Computed values

r2SCAN+rVV10 gives SiBON glass (31 at.% Si, 7.7 at.% B, 36.8 at.% O and 24.5 at.% N) (remark: a learned potential made the glass) an electronic dielectric constant of 2.87 and a static relative permittivity of 5.73.

DFT-r2SCAN gives Co-Hf-Ta glass (10 at.% Hf and 9 at.% Ta, balance Co) (remark: a learned potential made the glass; some cells are partly ordered) a ρ of 10.9 g cm⁻³.

r2SCAN+rVV10 predicts that amorphous Si54Al46 oxide (remark: a learned potential made the glass) has a ρ of 2.588 g cm⁻³, a Young's modulus of elasticity of 83.666 GPa, an average coordination number of the cations of 4.152, an average nearest-neighbor bond length of 1.703 Å and an energy of formation ΔE_f of -3.025 eV atom⁻¹.

r2SCAN+rVV10 gives LaAlON glass (25.5 at.% La, 16.3 at.% Al, 49.5 at.% O and 8.7 at.% N) (remark: a learned potential made the glass) an electronic dielectric constant of 4.14 and a static relative permittivity of 22.6.

DFT-r2SCAN gives Se-Sb-In glass (24 at.% Sb and 18 at.% In, balance Se) (remark: a learned potential made the glass) a static relative permittivity of 26.925.

DFT-HSE06 predicts that sodium at an interstitial site (Na_i) in Y2O3 glass (remark: this method failed its lab check; a learned potential made the glass; the carrier often lies away from the defect) has a SD of the (+1/0) level above E_V over sites of 0.14 eV.

r2SCAN+rVV10 predicts that amorphous Si80Mg20 oxynitride with 16% N (remark: a learned potential made the glass) has an amorphous limit of thermal conductivity (Cahill–Pohl) at room temperature of 1.2 W/m·K, a high-temperature amorphous limit of thermal conductivity (Cahill–Pohl) of 1.5 W/m·K, a longitudinal sound velocity of 6.87 km/s and a transverse sound speed c_T of 4.02 km/s.

r2SCAN+rVV10 predicts that Ge-Te-Se-As glass (31 at.% Te, 17 at.% Se and 16 at.% As, balance Ge) (remark: a learned potential made the glass; this method failed its lab check; its conductivities tend to be low) has an Allen-Feldman thermal conductivity at 100 K of 0.142 W/m·K, an Allen-Feldman thermal conductivity at 150 K of 0.149 W/m·K, an Allen-Feldman thermal conductivity at 200 K of 0.152 W/m·K, an Allen-Feldman thermal conductivity at 250 K of 0.153 W/m·K, an Allen-Feldman thermal conductivity at 400 K of 0.155 W/m·K and an Allen-Feldman thermal conductivity at 500 K of 0.155 W/m·K.

r2SCAN+rVV10 predicts that ZTO glass (Sn:Zn = 74:26) (remark: a learned potential made the glass; this method failed its lab check; its conductivities tend to be low) has a κ_AF(300 K) of 0.827 W/m·K and a 300 K thermal diffusivity of 0.327 mm²/s.

r2SCAN+rVV10 gives indium magnesium tungsten oxide glass (Mg/(In+Mg+W) = 0.19, W/(In+Mg+W) = 0.14) (remark: a learned potential made the glass; this method failed its lab check; its conductivities tend to be low) an Allen-Feldman thermal conductivity at 600 K of 0.844 W/m·K.

r2SCAN+rVV10 gives amorphous Si35N33H21C11 at 2.658 g/cm³ (remark: a learned potential made the glass) an electronic dielectric constant of 4.59 and a static relative permittivity of 8.68.

r2SCAN+rVV10 gives silicon germanium zirconium oxide glass (Si0.63Ge0.25Zr0.12O2) (remark: a learned potential made the glass; the cells have voids) a specific heat capacity in the harmonic approximation at 100 K of 0.235 J/(g K), a specific heat capacity in the harmonic approximation at 150 K of 0.357 J/(g K), a specific heat capacity in the harmonic approximation at 200 K of 0.455 J/(g K), a specific heat capacity in the harmonic approximation at 250 K of 0.537 J/(g K), a specific heat capacity in the harmonic approximation at room temperature of 0.604 J/(g K) and a specific heat capacity in the harmonic approximation at 400 K of 0.704 J/(g K).